{"formula": "amorphous SiO2 with an OH coverage of 4.1 nm⁻²", "case": "etch step (*O)3SiF + HCl(g) → (*O)2SiClF + *OH (HCl breaking the Si-O back bond), bonded neighbors of one Si in the initial state: F (1.59 Å), O (1.60 Å), O (1.63 Å), O (1.63 Å), lateral cell area 1.45 nm²", "xc": "rev-vdW-DF2//r2SCAN+rVV10", "remark": "not checked against measurements; one patch of a glass that a learned potential made; one site of one small amorphous model; the reference surface relaxed to a lower form; the surface is metastable, as it has a lower form", "energy of adsorption before the reaction step (negative if bound) [eV]": -0.42, "reaction energy from the separated reactants to the product [eV]": -0.46, "reaction energy ΔE = E(product) − E(separated reactants), most favorable site found [eV]": -1.02}